r2SCAN+rVV10 gives Hf1 S2 Se2 W1 in No. 156 a density of states within about 0.4 eV of the Fermi level of 0.152 states/eV per atom.

rSCAN predicts that Sn3Si in P-4m2 has a density of states within about 0.4 eV of the Fermi level of 0.408 states/eV per atom.

r2SCAN gives In3 Ni2 in No. 164 a density of states within about 0.4 eV of the Fermi level of 0.327 states/eV per atom.

LDA gives a (11-20)-oriented surface of RhGe (rhodium monogermanide) in No. 186 (3.7 Å slab) a density of states within about 0.4 eV of the Fermi level of 0.617 states/eV per atom.